Computed values

Q: What does r2SCAN meta-GGA give for phenakite-type BeLi2F4?
A: The crystal cohesive energy is 4.83 eV/atom.

Q: What does r2SCAN meta-GGA give for Zn2CaP2 (space group No. 164)?
A: The crystal cohesive energy is 3.21 eV/atom.

Q: What does RPA give for sigma-phase AlTa2 (r²SCAN-relaxed geometry)?
A: The crystal cohesive energy is 6.71 eV/atom.

Task: estimate the r2SCAN+rVV10 result for GaY (space group No. 63).
Answer: crystal cohesive energy 4.46 eV/atom

Q: What does r2SCAN+rVV10 give for spinel-type K2ZnC4N4?
A: The crystal cohesive energy is 5.06 eV/atom.

Task: estimate the r2SCAN meta-GGA result for Th3Si2 (space group No. 127).
Answer: crystal cohesive energy 6.11 eV/atom

Task: estimate the r2SCAN+rVV10 result for V2Ba2Te2O11 (space group No. 11).
Answer: crystal cohesive energy 5.37 eV/atom

Q: What does r2SCAN+rVV10 give for wulfenite (MoPbO4)?
A: The crystal cohesive energy is 5.42 eV/atom.

Task: estimate the r2SCAN+rVV10 result for Cu3Ba2O4Cl2 (space group No. 139).
Answer: crystal cohesive energy 4.62 eV/atom

Q: What does r2SCAN+rVV10 give for ZnEu2Ge2OS6 (space group No. 113)?
A: The crystal cohesive energy is 4.43 eV/atom.

Q: What does r2SCAN meta-GGA give for CuLa3O2S3 (space group No. 62)?
A: The crystal cohesive energy is 6.05 eV/atom.

Task: estimate the r2SCAN meta-GGA result for Zn2EuP2 (space group No. 164).
Answer: crystal cohesive energy 3.24 eV/atom

Task: estimate the r2SCAN+rVV10 result for AlB2-type LuB2.
Answer: crystal cohesive energy 6.53 eV/atom

Task: estimate the r2SCAN meta-GGA result for LaB4 (space group No. 127).
Answer: crystal cohesive energy 6.36 eV/atom

Task: estimate the r2SCAN meta-GGA result for Magnéli phase V5O9 (space group P-1).
Answer: crystal cohesive energy 6.15 eV/atom

Task: estimate the RPA result for FeCo2Si (space group No. 225) (r²SCAN-relaxed geometry).
Answer: crystal cohesive energy 4.57 eV/atom